Q: What does r2SCAN meta-GGA give for BaCaSe2O6 [R-3]?
A: The V/N is 17 Å^3/atom.